Ca(OH)2 (space group C2/c, No. 15); DFT-HSE06; calculated smallest direct gap 6.25 eV; calculated Eg (with SOC) 6.25 eV
Ti2Pt2GaBi (space group I-42d, No. 122); DFT-r2SCAN; average net Bader charge per Ti atom 1.53 e; average net Bader charge per Pt atom -1.74 e; average net Bader charge per Ga atom 0.40 e; average net Bader charge per Bi atom 0.01 e
KZnNpO5 (space group C2/c, No. 15); DFT-r2SCAN; avg. Bader vol. (K) 19.3 Å3; avg. Bader vol. (Zn) 11.6 Å3; avg. Bader vol. (Np) 13.3 Å3; avg. Bader vol. (O) 16.3 Å3
FeNi4Pt7 (space group P-1, No. 2); DFT-r2SCAN; net spin moment 0.8 μB per atom
Ta2NiGe (space group P21/m, No. 11); DFT-r2SCAN; formation energy per atom -0.3 eV/atom
Ga2Sn3 (space group R-3c, No. 167); DFT-r2SCAN; volume-normalised absorption cross-section of a small spherical particle in water over 400–700 nm 5.5 μm²/μm³; volume-normalised absorption cross-section of a small spherical particle in water over 700–1350 nm 1.6 μm²/μm³
CuAgAu4Zn2 (space group R-3m); DFT-r2SCAN; unscreened intraband plasma energy 8.48 eV; lowest bare plasma energy over all polarisations 7.55 eV; −ε′/ε″ (633 nm) 6.6; solar energy absorption of an opaque layer 15 %; visible light transmittance of a 10 nm film 54 %; spectral width of the indefinite-permittivity range 0.00 eV
K3Na2NpO6 (space group C2/m), 237Np Mössbauer spectrum; DFT-r2SCAN; isomer shift (IS) at the Np site relative to NpAl2 -81 mm/s; Np quadrupole coupling constant 6.07 mm/s; EFG tensor eigenvalue Vzz for Np 3.10 ×10²¹ V/m²; EFG asymmetry (Np) 0.25
Sr2RhAl (space group R3m, No. 160); r2SCAN+rVV10; 11 component of the elastic stiffness tensor in Voigt notation 62.2 GPa; 12 component of the elastic stiffness tensor in Voigt notation 38.2 GPa; 13 component of the elastic stiffness tensor in Voigt notation 11.9 GPa; 33 component of the elastic stiffness tensor in Voigt notation 35.8 GPa; 44 component of the elastic stiffness tensor in Voigt notation 4.9 GPa; 14 component of the elastic stiffness tensor in Voigt notation 1.9 GPa
Nb5VMn4 (space group P4/mmm, No. 123); DFT-r2SCAN; EFG tensor eigenvalue Vzz for V 2.22 ×10²¹ V/m²; EFG asymmetry (V) 0.00; V NQCC (absolute value) 2.79 MHz; highest pure quadrupole resonance frequency of vanadium 0.598 MHz
KHg2CoO4 (space group I222); r2SCAN+U; calculated smallest direct gap 1.47 eV; calculated Eg (with SOC) 1.43 eV
K5PtO2Te (space group P4/mmm, No. 123); r2SCAN+rVV10 shifted to the HSE06 gap; refractive index perpendicular to the c axis at 589 nm 1.87; refractive index nc at 589 nm 2.05